Computed values

a-InGaZnO (In:Ga:Zn = 3:1:2), Zn atom (bonded to 4 O at 1.92 to 2.00 Å), defect-free, quenched sample 2 | DFT (r2SCAN) (remark: such values missed their lab check; a learned potential made the glass) | ⁶⁷Zn quadrupole coupling constant (C_Q): 10.0 MHz | electric-field-gradient (EFG) asymmetry η: 0.80
a-InGaZnO (In:Ga:Zn = 1:3:6), Zn atom (bonded to 4 O; 2.37 Å from the defect) at an O vacancy holding one H (charge -1; as H on metal; the missing O was bonded to 1 In, 2 Ga and 1 Zn; nearest metals Ga at 1.7 Å, Ga at 1.7 Å, Zn at 1.9 Å, In at 2.6 Å and Ga at 3.2 Å) | DFT (r2SCAN) (remark: such values missed their lab check; a learned potential made the glass; metals trap two of the electrons, and in HSE06 such forms are almost never as stable as charge +1) | ⁶⁷Zn quadrupole coupling constant (C_Q): 36.4 MHz | electric-field-gradient (EFG) asymmetry η: 0.55
Hf–O bond cleavage by H3PO4 in the hafnium silicate cluster model HfF3-OSi(OH)3 in aqueous solution, 3 further explicit waters, etchant at 1 mol/L, a path on which the metal first binds the new group | ωB97M-V/SMD//B3LYP-D4 (remark: this method missed its lab check; includes the metal's uptake of water; the metal may hold too few waters; forms with a further bridge, which can be much lower, were left out) | electronic energy of the pre-reaction complex with respect to the separated reactants: -158.7 kJ mol⁻¹ | electronic energy of INT1 (scissile bond intact, new group other than water bound to the metal) relative to the isolated reactants: -129.1 kJ mol⁻¹ | relative electronic energy of TS2 (H transfer, separated reactants as zero): -122.3 kJ mol⁻¹ | electronic energy of the second reaction intermediate referenced to the free reactants (before bond cleavage, metal bearing a new non-water ligand): -174.9 kJ mol⁻¹ | electronic energy change from the separated reactants to transition state 3 (hydrogen transfer): -158.7 kJ mol⁻¹ | electronic energy of the third intermediate relative to the separated reactants (with the bond whole and a new group other than water on the metal): -164.5 kJ/mol
AlN(0001) with 75% of the surface Al atoms bearing NH2 and 25% bearing NH3, reaction N-H* + Ru(acac)3 → N-Ru(acac)2* + Hacac (Ru(acac)3 = tris(acetylacetonato)ruthenium), 1.00 nm² cell | r²SCAN+rVV10 (remark: crowded by its periodic images; the polar slab has an unscreened field) | qB(reacting Ru, TS) from Bader charge analysis: 1.58 e
zinc-blende GaSb [F-43m, no. 216], C dopant on a Ga site | DD-RSH-CAM (remark: an unsure finite-size correction; a lower state may be missing; this method missed its lab check on levels) | ZPL position for electron capture by a center of charge +1: 0.62 eV | reorganisation energy λ for electron capture by a centre of charge +1: 0.08 eV | PL peak position for radiative electron capture by the +1 charge state: 0.54 eV | FWHM at 300 K of the luminescence from electron capture by a centre of charge +1: 0.15 eV
bare TiN(100), reaction Ru(PhEt)(Et-chd) → Ru(PhEt)* + Et-chd* (Ru(PhEt)(Et-chd) = (1-ethyl-1,4-cyclohexadiene)(ethylbenzene)ruthenium) at a full inhibitor layer of aniline (bound by aniline → C6H6N* + ½ H2; 4.5 per nm²), less one molecule per cell,, 1.78 nm² cell, gas at 10 Pa | transition-state theory on optB88-vdW//r²SCAN+rVV10 (remark: not checked against measurements; a by-product's leaving isn't counted; a higher saddle may lie on the way; from a constrained structure, not a true saddle; its electronic state is in doubt; with estimated vibrations) | log10 of the site-normalized net reaction rate in s⁻¹ at 150 °C, with competing channels neglected: -19.2 | log10 of the site-normalized net reaction rate in s⁻¹ at 250 °C, with competing channels neglected: -15.8 | log10 of the site-normalized net reaction rate in s⁻¹ at 350 °C, with competing channels neglected: -13.4
single-layer SnS2 capped with an oppositely oriented PtSe2 monolayer in the AbC AcB arrangement, sites lettered from the bottom, anions in capitals, strained to a common lattice | rev-vdW-DF2 with spin-orbit coupling (remark: not checked against measurements) | energy of the valence band top at the Gamma point measured from the vacuum level above: -5.638 eV | contribution of layer 1 from the bottom to the valence band maximum: 0.00 % | contribution of layer 2 from the bottom to the valence band maximum: 100 % | CBM energy at the M point referenced to the top-surface vacuum level: -5.335 eV | proportion of the conduction-band-edge state localised in layer 1 from the bottom: 93 % | proportion of the conduction-band-edge state localised in layer 2 from the bottom: 7 %
non-polar orthorhombic (Pbcn) HfO2 with B on 6.25% of the cation sites and compensating vacancies on 1.56% of the O sites, stress-free, one quasi-random Hf30B2O63 cell | r²SCAN+rVV10 | effective coordination number of B: 3.0 | average bond length of B: 1.405 Å | effective coordination number of Hf: 5.6 | average bond length of Hf: 2.072 Å | effective coordination number of O: 2.7 | average bond length of O: 2.004 Å
SiH2(NEt2)2 adsorbed on hydroxylated monoclinic HfO2(-111), with 2.3 terminal OH and 2.3 bridging OH per nm², coverage 0.57 per nm², intact | r²SCAN+rVV10 | deformation energy of the substrate: 1.44 eV | E(adsorbate in adsorbed geometry) − E(relaxed free adsorbate): 4.02 eV | adsorbate-surface interaction energy relative to the deformed fragments: -6.92 eV | nonlocal dispersion component of E_ads: -1.00 eV
Hf(OH)3-NHHf(OH)3 + OH⁻ reaction in water (Hf–N cleavage, cluster model of an oxidized Hf nitride surface), 3 further explicit waters, etchant at 1 mol/L, hydrolysis | PBE0-D3(BJ)/SMD//B3LYP-D4 (remark: this method missed its lab check; includes the metal's uptake of water; the metal may hold too few waters; forms with a further bridge, which can be much lower, were left out) | ΔG(separated reactants → reactant complex) at 25 °C: -151.7 kJ mol⁻¹ | Gibbs energy of activation Δ‡G from separated reactants (hafnium–nitrogen bond cleavage, T = 25 °C): -110.2 kJ mol⁻¹ | G(product complex) − G(separated reactants) at 25 °C: -180.4 kJ mol⁻¹
O vacancy near the interface of orthorhombic Hf0.5Zr0.5O2(100) on amorphous SiO2, 5.0 Å into the amorphous SiO2 from interface 1, total charge 0, reaction: Si-Si + a free H atom → Si• + H-Si, or a bridge of H | HISS (remark: one path at one site in one model; may include a change elsewhere in the stack; not checked against measurements) | energy of the initial state relative to the neutral site alone and a free H atom: 0.03 eV | energy of the transition state relative to the neutral site alone and a free H atom: 0.08 eV | energy of the final state relative to the neutral site alone and a free H atom: -1.33 eV
S at the [1-10]-tilt Σ11 (113) symmetric grain boundary in fcc Rh, interstitial, 1.19 solute atoms per nm² | PBEsol + Landauer transport (remark: the same calculation in r2SCAN missed its lab check on pure metals' clean boundaries; may not be converged) | segregation-induced change in GB specific resistance: 0.038 fΩ m² | RA: 0.239 fΩ m² | average electron reflection coefficient: 36.0 % | Landauer G/A: 1.503 ×10¹⁵ S/m²
an O vacancy near the interface of amorphous Al2O3 on amorphous InGaZn4O7, 2.2 Å into the amorphous InGaZn4O7 from interface 1, total charge 0, reaction: the O vacancy + H2 → 2 H on its cations | hybrid DFT (HSE06) (remark: one path at one site in one model; not checked against measurements) | formation energy of the final state from the neutral site and gas-phase H2: -0.36 eV
Zr5Sn4 [P63/mcm], r2SCAN structure | hybrid DFT (HSE06) | average carrier speed at the Fermi level: 4.53 ×10⁵ m/s
AlMeCl2 adsorbed on hydroxylated anatase TiO2(001), with 4.7 terminal OH per nm², coverage 0.78 per nm², intact | r²SCAN+rVV10 (remark: the real surface's reconstruction is left out) | shortest Al-O bond length between adsorbate and surface: 1.84 Å | shortest O-H···Cl hydrogen bond length, from surface H to acceptor Cl: 2.22 Å | maximum change in Al–Cl bond length upon adsorption: 0.075 Å | maximum change in Al–C bond length upon adsorption: 0.023 Å | maximum change in C–H bond length upon adsorption: 0.007 Å
Cu atom dissolved interstitially in amorphous Hf41Si11N48, relaxed from the largest voids, mean over sites | DFT (r2SCAN) (remark: this method missed its lab check; a learned potential made the glass; other atoms move most in some hops; some hops don't start from their lowest state; single hops understate the barrier to diffusion) | Em of the easiest single hop: 0.82 eV | solution energy at the saddle point of the lowest-barrier hop, relative to bulk Cu: 1.41 eV
initially clean Ge(100)-p(2×2) with buckled dimers after adsorption of 9.4 H atoms per nm², reaction 1/2 H2(g) → H(surface), 1.28 nm² cell | HSE06//r²SCAN+rVV10 (remark: r2SCAN+rVV10 missed its lab check on metals; a rebuilt layer, which a real surface needn't reach) | mean reaction energy between zero coverage and this coverage: -0.42 eV | mean reaction energy between 7.8 nm⁻² and this coverage: 0.02 eV
AlCo [Pm-3m, no. 221], B interstitial, under 1 bar each of B2H6 and H2, if no compound forms | DFT (r2SCAN) (remark: not checked against measurements; run without spin, though r2SCAN would give the crystal moments) | common logarithm of the equilibrium B-to-host atom ratio in solid solution at 100 °C: -40.8 | common logarithm of the equilibrium B-to-host atom ratio in solid solution at 400 °C: -20.3 | common logarithm of the equilibrium B-to-host atom ratio in solid solution at 800 °C: -10.7
the reaction CH3OH* → CH3* + OH* on Al/Ni-terminated NiAl(110) | rev-vdW-DF2 (remark: a structure isn't fully relaxed) | transition-state C–O bond length for the bond being broken: 2.42 Å | magnitude of the imaginary vibrational wavenumber at the saddle point, slab kept rigid: 202 cm^-1 | net Bader charge of the adsorbate at the transition state: -0.82 e | zero-point energy contribution to the forward activation barrier: -0.20 eV
zinc-blende GaP, native Ga interstitial, charge 0, spin 1/2, about Cs symmetry, nucleus: Ga with 3 P at 2.30 to 2.43 Å and 1 Ga at 2.67 Å, part of the defect and with the most spin | hybrid DFT (HSE06) (remark: this charge is never the stable one; the state is in doubt) | net spin within the atom's Voronoi cell: 0.359 electrons | atomic s spin population ρs (PAW sphere): 0.112 electrons | spin-up minus spin-down p occupation in the atom's PAW sphere: 0.193 electrons | integrated d spin density inside the atomic PAW sphere: 0.005 electrons
6-atom W nanocluster on a single-layer 1T-PtSe2 nanosheet, lowest flat-lying form | r²SCAN+rVV10 (remark: the flat form isn't level) | shortest W-W distance in the cluster: 2.27 Å | d_min(Se_surf): 2.37 Å | total Bader charge of the cluster: 1.82 e | sum of the Hirshfeld spin moments of the cluster atoms: 0.4 Bohr magnetons | binding energy of the cluster to the surface, relative to the free cluster in the same frozen geometry (positive if bound): 7.62 eV
InGaZnO4 (amorphous, low density, 4.75 g/cm³), O atom (neighbours Ga at 1.82 Å (which has 4 O), Zn at 1.94 Å (4 O), In at 2.04 Å (4 O)), defect-free, quenched sample 2 | HSE06 ΔSCF on r²SCAN geometries (remark: not checked against measurements; a learned potential made the glass) | oxygen 1s core-level binding energy minus its mean value in the film without defects: -0.13 eV
free pair of neutral boron and silicon atoms, lowest electronic state found, head-on collision, by centre-of-mass energy | scalar-relativistic CCSD(T) (remark: not checked against measurements) | distance of closest approach r0 at E = 10 eV: 1.182 Å | distance of closest approach r0 at E = 30 eV: 0.938 Å | distance of closest approach r0 at E = 100 eV: 0.648 Å | distance of closest approach r0 at E = 300 eV: 0.4471 Å | distance of closest approach r0 at E = 1000 eV: 0.2685 Å | distance of closest approach r0 at E = 3000 eV: 0.1447 Å
the gas-phase dissociative ionization e⁻ + Pt(PF3)2 → Pt(PF3)⁺ + PF3 + 2 e⁻ | B2GP-PLYP-D3(BJ)//ωB97X-D3(BJ) (remark: not checked against measurements) | reaction threshold energy from thermochemistry at 0 K: 10.83 eV